r²SCAN run on TiPtNi2Si4 in Pm finished: heat of formation = -0.47 eV/atom
MACE-MPA-0 (machine-learned potential) run on ZrNb3C2P2 in P3m1 finished: heat of formation = -0.88 eV/atom
r2SCAN+rVV10 run on NiGeO3 in R32, R32 order with 88% unlike pairs (remark: not the ground state; doubtful: it includes the strain energy of another functional's geometry) finished: heat of formation = -1.57 eV/atom
MS-PBEl run on ZrCr6Ge6 (zirconium chromium germanide) in P6/mmm, No. 191 (remark: doubtful: it includes the strain energy of another functional's geometry) finished: heat of formation = -0.18 eV/atom
MACE-MPA-0 (machine-learned potential) run on WV2CrN4 (tungsten vanadium chromium nitride) in Cmmm, No. 65 finished: heat of formation = -0.65 eV/atom
GGA-PBEsol run on Ge2Sn2STe3 in Pmmm finished: heat of formation = -0.19 eV/atom
r2SCAN+D3(BJ) run on C7H5N3O6 in P-1, No. 2 (remark: doubtful: the cell isn't fully relaxed) finished: heat of formation = -0.12 eV/atom
HSE run on TaPtGe in Pnma finished: heat of formation = -0.57 eV/atom